cobalt interstitial in amorphous SiO₂, mean over cells' lowest sites; DD-PBE0 on r2SCAN geometries (remark: not checked against measurements; a learned potential made the glass); transition level above valence band (+2/+1): 5.21 eV
amorphous In-Ga oxide (In:Ga = 1:2), O atom (bonded to 1 In and 2 Ga; 3.16 Å from the defect) at an O vacancy holding one H (charge -1; as H on metal; the missing O was bonded to 2 In and 1 Ga; nearest metals Ga at 1.5 Å, In at 2.0 Å, In at 2.4 Å, Ga at 3.0 Å and Ga at 3.4 Å); LAK on r2SCAN geometries (remark: such values missed their lab check; a learned potential made the glass; metals trap two of the electrons, and in HSE06 such forms are almost never as stable as charge +1); quadrupole coupling C_Q of ¹⁷O: 5.94 MHz
Al1 Ru1 (space group Pm-3m), in compression along [111], other stresses relaxed; r2SCAN (remark: past the first instability in r2SCAN); transverse strain (along [1-10], at 12% compressive strain): 3.0 %; transverse strain (along [1-10], at 14% compressive strain): 3.6 %; transverse strain (along [1-10], at 16% compressive strain): 4.3 %; transverse strain (along [1-10], at 18% compressive strain): 5.0 %; transverse strain (along [1-10], at 20% compressive strain): 5.9 %; transverse strain (along [1-10], at 22% compressive strain): 6.7 %
reaction BC* → B* + C* on Al/Co-terminated CoAl(110); harmonic transition-state theory on rev-vdW-DF2 (remark: this method missed its lab check on barriers; the saddle has no imaginary mode on a rigid slab); log10 of the forward rate constant in s⁻¹ (200 °C): 4.8; log10 of the forward rate constant in s⁻¹ (300 °C): 6.2; log10 of the forward rate constant in s⁻¹ (400 °C): 7.2; log10 of the backward rate constant in s⁻¹ (300 °C, per site at unit coverages): 1.0
indium gallium oxide (amorphous, 1 In per 1 Ga), In atom (bonded to 5 O; 3.35 Å from the defect) at interstitial H (charge +1; as a hydroxyl; nearest metals In at 2.7 Å, In at 2.7 Å, In at 2.9 Å, Ga at 2.9 Å and In at 3.0 Å); HSE06 on r2SCAN geometries (remark: such values missed their lab check, which had only other elements; a learned potential made the glass); quadrupole coupling C_Q of ¹¹⁵In: 245 MHz
C1 Hf1 (space group Fm-3m), slip by 1/6[-1-12] on the (111) plane; r2SCAN (remark: not checked against measurements; this path leads to another fault); unstable stacking fault energy (also relaxed sideways): 2923 mJ/m²; fraction of the slip at the energy's maximum (also relaxed sideways): 0.94
indium zinc oxide (amorphous, 1 In per 5 Zn), O atom (of a hydroxyl; neighbours Zn at 2.00 Å (which has 3 O), Zn at 2.03 Å (4 O), Zn at 2.08 Å (5 O); H at 1.008 Å; 1.01 Å from the defect) at interstitial H (charge -1; as a hydroxyl; nearest metals Zn at 2.3 Å, Zn at 2.3 Å, Zn at 2.6 Å, Zn at 2.7 Å and Zn at 2.9 Å); HSE06 on r2SCAN geometries (remark: such values missed their lab check; a learned potential made the glass; it may ionize in a larger cell; metals trap two of the electrons, and in HSE06 such forms are almost never as stable as charge +1); quadrupole coupling C_Q of ¹⁷O: -4.49 MHz; field-gradient asymmetry η: 0.48
polar o-phase (Pca21) ZrO₂ (100) film with 6 layers of metal ions and vacuum on both sides, polar axis c, with 2 HF taken up on each face per 26 Å² cell; r2SCAN+rVV10 (remark: the same calculation in HSE06 missed its lab check; sensitive to the arrangement of H; the k-mesh can miss a band edge); ionisation energy (from the bulk band edge, mean of both faces): 7.61 eV
gas-phase reaction Hf2F8 → 2 HfF4; PBE0-D3(BJ) (remark: not checked against measurements); dissociation enthalpy at 298 K: 85.4 kJ/mol; reaction entropy at 298 K and 1 bar: 149 J/(mol K)
diamond-cubic Ge (space group Fd-3m), V migration by the interstitial mechanism, path: the lowest for long-range travel, charge +2; PBEsol; migration barrier: 0.78 eV
gas-phase dissociation phenol → Ph + OH; B2GP-PLYP-D3(BJ)//ωB97X-D3(BJ) (remark: not checked against measurements); bond dissociation energy at 0 K: 4.71 eV
Al-doped, O-deficient tetragonal HfO₂ (P42/nmc) with Al on 12.5% of cation sites and compensating vacancies on 3.12% of O sites, clamped to the polar phase's (001) plane at 0% biaxial strain, in its own lowest orientation, one quasi-random Hf28Al4O62 cell; r2SCAN (remark: not checked against measurements; the tetragonal cell is distorted, and is tetragonal only on average); calculated band gap (counting any defect levels): 4.7 eV
indium gallium oxide (amorphous, 3 In per 1 Ga), In atom (bonded to 5 O; 3.95 Å from the defect) at an O vacancy holding one H (charge +1; as H on metal; the missing O was bonded to 3 In; nearest metals In at 2.0 Å, In at 2.1 Å, In at 2.2 Å, In at 3.7 Å and In at 3.7 Å); HSE06 on r2SCAN geometries (remark: such values missed their lab check, which had only other elements; a learned potential made the glass); quadrupole coupling C_Q of ¹¹⁵In: 189 MHz
self-trapped hole center in the peroxide configuration (q = +2) in amorphous In-Ga-Zn oxide (10:1:1 cation ratio); HSE06 (remark: a learned potential made the glass; not checked against measurements, and a related check on crystals missed); standard deviation over sites at the top of the valence band of the transition level (+2/0): 0.13 eV; standard deviation over sites at the top of the valence band of the transition level above valence band (+2/0): 0.09 eV
dissociation of adsorbed MoOF₂ into adsorbed MoF₂ and O on Mo(111); r2SCAN+rVV10//rev-vdW-DF2 (remark: this method puts whole depositions too far uphill); reaction energy (each species adsorbed separately): 0.18 eV
zinc-blende GaP (space group F-43m), Ge on P's site, charge -1, no free-carrier scattering, 1e20 defects/cm³; HSE06 (partly with r2SCAN force constants) + T-matrix and Boltzmann transport (remark: the same calculation in r2SCAN missed its lab check on dopants that give free carriers); mean phonon-defect scattering rate from the mass change alone (0.5 THz): 0.0032 ns⁻¹; mean phonon-defect scattering rate from the mass change alone (1 THz): 0.058 ns⁻¹; mean phonon-defect scattering rate from the mass change alone (1.5 THz): 0.38 ns⁻¹; mean phonon-defect scattering rate from the mass change alone (2 THz): 1.9 ns⁻¹; mean phonon-defect scattering rate from the mass change alone (3 THz): 14 ns⁻¹